Task: estimate the MEAM (force field) result for L12-ordered Ni₃Co (+0.8% biaxial strain in the (001) plane) (remark: without LO-TO splitting).
Answer: highest optical phonon frequency at Γ 316 cm⁻¹

Q: What does DFT-PBEsol give for MgIr₂In (P4/mmm)?
A: The room-temperature resistivity is 3.6 μΩ cm.

Q: What does r2SCAN+rVV10 give for Pb₃Ge₂Se₂Te₃ (Imm2)?
A: The V/N is 29.7 Å³/atom.

Q: What does DFT (LDA) give for MgPt₂In (P4/mmm)?
A: The D(E) averaged from about 0.2 eV below to about 0.2 eV above E_F is 0.265 states/eV per atom.

Q: What does r2SCAN-L give for SrZn₂AgGa (I4mm) (on the lattice of SrZn2InGa)?
A: The D(E) averaged from about 0.2 eV below to about 0.2 eV above E_F is 0.510 states/eV per atom.

Q: What does DFT-HSE06 give for ZrGaAl₂ (I4/mmm) (at 15 GPa)?
A: The calculated band-gap energy is 0.00 eV.

Q: What does r2SCAN+rVV10 give for Cr2In (I4/mmm)?
A: The formation energy is 0.42 eV/atom.

Q: What does DFT-HSE06 give for Rh3Al (I4/mmm) (remark: doubtful: it includes the strain energy of another functional's geometry)?
A: The formation energy is -0.65 eV/atom.